| Crystal | Space group | System | Theory | Remark | Result | lab value |
|---|---|---|---|---|---|---|
| Si-Si scission by HF(aq) (Si model cluster: Si(SiH<sub>3</sub>)<sub>2</sub>(OH)-SiH<sub>3</sub>) | - | no further explicit waters, etchant at 1 mol/L, direct path with no adduct | r²SCAN-D4/SMD//B3LYP-D4 | this method missed its lab check | Gibbs energy barrier at 25 °C (largest rise from the reactants or any minimum reached first) 146.3 kJ/mol; log10 of the Eyring rate per bond in s⁻¹ (25 °C, 1 mol/L of etchant) -12.8 | - |
| clean ZrN(100) with adsorbed NH<sub>3</sub> | - | coverage 0.73 per nm², intact | r²SCAN+rVV10 | the program warned about an electronic state | net Bader charge on the adsorbate -0.01 e; work function change on adsorption -0.22 eV | - |
| H_i in amorphous InGaZnO<sub>4</sub> with a low mass density of 5.53 g/cm³ | - | Fermi level at the conduction band minimum, against ½H2 | HISS | a learned potential made the glass; the activation energy is too high, to judge by measurements | standard deviation over samples of the lowest formation energy plus long-range migration barrier (charge +1) 0.11 eV | - |
| pentamolybdenum trisilicide (Mo<sub>5</sub>Si<sub>3</sub>) | I4/mcm | Cl<sub>i</sub> | DFT-r2SCAN | not checked against measurements; a host atom left its site as it relaxed | formation energy relative to that of Cl's most stable site (extreme Mo-rich limit, where a native defect costs no energy) 3.64 eV; formation energy relative to that of Cl's most stable site (extreme Si-rich limit, where a native defect costs no energy) 3.50 eV; formation energy relative to that of Cl's most stable site (chemical potentials midway between their two extremes) 2.97 eV | - |
| Si(100)-(2×1), with one F on each dimer atom | - | surface Si atom (bonded to 3 Si, and to Cl of the adsorbate; 1.5 Å below the adsorbate-free surface's top heavy atom) beside reacted BCl3 (split into BCl2F (with F from the slab, with no bond to the surface) and Cl (on Si)), coverage 0.85 per nm² | r²SCAN on r²SCAN+rVV10 geometries | other products may be lower | Bader charge of Si (ground state) 0.74 e; Bader charge of Si (with the core hole, counting its charge) -0.49 e | - |
| the gas-phase reaction cyclo[CH(SiCl3)CHCHCHCH] → cyclo[C(SiCl2)CHCHCHCH] + HCl | - | - | r²SCAN-D4//PBE0-D3(BJ) | the same calculation in ωB97M-V missed its lab check on main-group barriers; the saddle lies below the separated products | activation enthalpy at 298 K (one step) 273.2 kJ/mol | - |
| one added water molecule (whole or as two hydroxyls) in amorphous In-Ga-Zn oxide (In:Ga:Zn = 3:2:1) | - | mean over sites beside voids, Fermi level at the conduction band minimum, against water vapour | HISS | a learned potential made the glass; not checked against measurements, and a related check on crystals missed; without dispersion | formation energy (charge 0, as two hydroxyls) -0.98 eV; formation energy (charge 0, as a whole molecule) -0.36 eV | - |
| gas-phase reaction MoOF3 → MoF3 + O | - | - | PBE0-D3(BJ) | not checked against measurements | bond dissociation enthalpy at 298 K 563.7 kJ/mol; reaction entropy at 298 K and 1 bar 124 J/(mol K) | - |
| dried amorphous SiO<sub>2</sub> surface exposing strained Si sites (free OH density 1.4 nm⁻²) | - | reaction [C6H5N]H* + HfCl4 → [C6H5N]HfCl3* + HCl at a full inhibitor layer of aniline (bound by aniline → C6H6N* + H*; 1.4 per nm²), less one molecule per cell,, 1.45 nm² cell | optB88-vdW//r²SCAN+rVV10 | not checked against measurements; one patch of a glass that a learned potential made; the slab has a lower form | reaction energy (from the separated reactants to the adsorbed products) -0.12 eV; reaction energy (from the separated reactants to the separated products) 0.35 eV | - |
| D019 Al<sub>3</sub>Y | - | - | RPBE | - | lattice constant a 6.3497 Å; lattice constant c 4.6342 Å | a = 6.276, c = 4.582 Å (Ni3Sn type, single crystal, X-ray diffraction) |
| HCl-treated bixbyite In<sub>2</sub>O<sub>3</sub>(111) (bare before treatment, 6.8 HCl/nm² adsorbed) | - | removal of one surface atom as H2O(g), 1.78 nm² cell | RPBE//r²SCAN+rVV10 | not checked against measurements; a rebuilt layer, which a real surface needn't reach; an upper bound | removal energy (at the easiest site found, with any ligands taken from the surface) 0.09 eV | - |
| gas-phase reaction cyclo[CHCHCHCHCHCHCHCH] → cyclo[CCHCHCCHCHCHCH] + H2 | - | - | transition-state theory on CCSD(T)//PBE0-D3(BJ) with Lindemann falloff | the same calculation in ωB97M-V missed its lab check on main-group rates | log10 of the rate constant in s⁻¹ (300 °C, in 100 Pa of N2) -28.5 | - |
| gas-phase dissociation MeOH → CH3 + OH | - | parent molecule: methanol | ωB97M-V//ωB97X-D3(BJ) | not checked against measurements | bond dissociation energy at 0 K 3.89 eV | - |
| Ru(10-11) with adsorbed CH<sub>3</sub>CH<sub>2</sub>CH<sub>2</sub> | - | - | optB88-vdW//rev-vdW-DF2 | the same calculation in rev-vdW-DF2 missed its lab check | formation energy (against CH4(g) and H2(g)) 1.14 eV | - |
| H2O adsorbed on hydroxylated monoclinic HfO2(001), with 7.6 bridging OH per nm² | - | coverage 0.95 per nm², intact | rev-vdW-DF2//r²SCAN+rVV10 | not checked against measurements | adsorption energy (negative if bound) -0.84 eV | - |
| bare TiN(100) slab | - | reaction Zr(NMe2)4 → C8H23N4Zr* + H* (by C-H scission, on the surface's metal atoms; Zr(NMe2)4 = tetrakis(dimethylamido)zirconium), 1.16 nm² cell, gas at 10 Pa | transition-state theory on rev-vdW-DF2//r²SCAN+rVV10 | this method missed its lab check on sticking probabilities; assumes that the H is carried off; crowded by its periodic images | log10 of the net rate per site in s⁻¹, ignoring competing reactions (150 °C) 2.8; log10 of the net rate per site in s⁻¹, ignoring competing reactions (250 °C) 4.0; log10 of the net rate per site in s⁻¹, ignoring competing reactions (350 °C) 4.1; log10 of the net rate per site in s⁻¹, ignoring competing reactions (450 °C) 4.0 | - |
| a 4-atom Au cluster on bare α-Al2O3(0001) | - | unreacted with the surface | r²SCAN+rVV10 | this method missed its lab check; the flat form isn't level | energy of the heaped or upright form less the flat-lying form 0.19 eV | - |
| wurtzite GaN with Sc on 29.2% of the cation sites | - | stress-free, one quasi-random Ga34Sc14N48 cell | DFT-HSE06 | - | lattice constant a 3.288 Å; lattice constant c 5.204 Å | - |
| P42/nmc-phase Hf<sub>0.5</sub>Zr<sub>0.5</sub>O<sub>2</sub> whose cation sites are 6.25% Lu and whose O sites are 1.56% vacant, the vacancies compensating the dopant | - | clamped to the polar phase's (001) plane at 0% biaxial strain, in its own lowest orientation, one quasi-random Hf15Zr15Lu2O63 cell | r²SCAN+rVV10 | the tetragonal cell is distorted, and is tetragonal only on average | mean Bader charge of Lu 2.24 e; mean Bader charge of Hf 2.73 e; mean Bader charge of Zr 2.69 e; mean Bader charge of O -1.36 e | - |
| amorphous In-Ga oxide (In:Ga = 1:1) | - | O atom (bonded to 1 In and 2 Ga at 1.82 to 2.27 Å), defect-free, quenched sample 4 | HSE06 on r²SCAN geometries | such values missed their lab check; a learned potential made the glass | quadrupole coupling C_Q of ¹⁷O 5.42 MHz | - |
| clean Si(001)-(2×1) surface | - | reaction SbH3(g) → SbH2* + H* (dissociative adsorption; SbH2 goes to the Si atom and H to the Ge atom) at the two atoms of one dimer (bare Si and bare Ge), 2.36 nm² cell | RPBE//r²SCAN+rVV10 | r2SCAN+rVV10 missed its lab check on barriers; a lower path may exist | activation barrier (from the adsorbed state) 0.60 eV; transition-state energy (relative to the separated reactants) 0.19 eV; reverse barrier 1.66 eV | - |
| atomic O adsorbed on Mo(110) precovered with 11.4 O per nm² | - | 1.75 nm² cell | rev-vdW-DF2 | this method missed its lab check on clean surfaces; the layer rearranges into a lower form than its reference; the clean surface's cell may differ in width | change in adsorption energy from the clean surface (positive if weaker) 0.81 eV | - |
| gaseous [AlMe2Cl]2 | - | name: chlorodimethylaluminium dimer | B2GP-PLYP-D3(BJ)//ωB97X-D3(BJ) | - | vertical ionization energy 9.53 eV; adiabatic ionization energy 8.84 eV | - |
| gaseous LaO(OH) | - | name: hydroxooxolanthanum | ωB97M-V without VV10//ωB97X-D3(BJ) | - | dipole moment 6.72 D | - |
| clean (001) surface of monoclinic WO<sub>3</sub> | - | ordered monolayer of the carboxylic acid C13H10O2 (R-COOH → RCOO* + H*, R = biphenyl-4-yl, H* on a surface anion), 3.69 molecules per nm², 2 per cell | rev-vdW-DF2 | protons moved, so the layer isn't quite the equation's product | mean number of bonds to the surface 1 per molecule; mean bond length from the molecule's O to the surface's W 2.27 Å | - |
| zinc oxide (ZnO) | - | nearest-neighbor Va<sub>Zn</sub>–H<sub>i</sub> pair, charge -1, Cs symmetry, atom: the defect's H, with 1 O as neighbours | DFT-r2SCAN | further local modes may be missing | distance H···O (to the nearest acceptor that the O-H faces) 2.51 Å; distance O···O (to the nearest acceptor that the O-H faces) 3.22 Å; angle O-H···O (to the nearest acceptor that the O-H faces) 129 degrees | - |
| ordinary In–O bond in the vicinity of the interface of amorphous SiO<sub>2</sub> on amorphous InGaZnO<sub>4</sub> | - | 1.8 Å into the amorphous InGaZnO4 from interface 1, total charge 0, reaction: In-O + H2 → In-H + H-O | HISS + transition-state theory with a kT/h prefactor | one path at one site in one model; not checked against measurements | log10 of the zero-point-corrected forward rate per second (at 125 °C) 8.6; log10 of the zero-point-corrected forward rate per second (at 400 °C) 10.6 | - |
| solid Y2(C4H14NSi2)6 (C4H14NSi2 has SMILES C[SiH](C)[N-][SiH](C)C) | - | molecular crystal, space group P-1, 2 formula units per primitive cell | rev-vdW-DF2 | - | density 1.257 g/cm³; lowest optical phonon wavenumber at Γ 19 cm-1 | - |
| β-Ga2O3 | C2/m | interstitial C, net spin 1 μB at charge +1 and 0 μB at charge 0, in a metastable form at charge +1 | DFT-r2SCAN | one charge is never the lowest (negative U); the host also self-traps holes; such energies were too low in their lab check | vertical emission energy if radiative (hole capture at charge 0) 0.97 eV | - |
| bare NiSi(010), in the setting Pnma, whose b is the shortest axis | - | surface Si atom (bonded to 4 Ni and Si, and to N of the adsorbate; level with the adsorbate-free surface's top heavy atom) beside intact adsorbed NO, coverage 0.89 per nm² | r²SCAN on r²SCAN+rVV10 geometries | the thin slab distorts; the surface is metastable, as it has a lower form; at best metastable, as a reacted form is lower | Bader charge of Si (ground state) 1.12 e; Bader charge of Si (with the core hole, counting its charge) 0.41 e | - |
| hydroxylated (-111) surface of monoclinic ZrO<sub>2</sub> with 4.5 bridging OH groups per nm² | - | surface Zr atom (bonded to 6 O; 1.3 Å below the adsorbate-free surface's top heavy atom) beside the adsorbed product of the step OH* + aniline → NHPh* + H2O, coverage 0.75 per nm² | r²SCAN ΔSCF on r²SCAN+rVV10 geometries | its lab check passed, but had no case like this; its calibration, in a metal, may not carry over; the product may have lower forms; less sure for a transition metal in a compound | core-level Zr 3d5/2 binding energy (from the vacuum level of the adsorbate-free surface, calibrated to one measured line) 186.48 eV | - |
| cobalt replacing aluminum at a Σ5 (310)[001] symmetrical tilt boundary in CsCl-structured NiAl | - | 3.86 solute atoms per nm² | DFT (LDA) | - | magnetic moment of the Co solute 1.28 μB | - |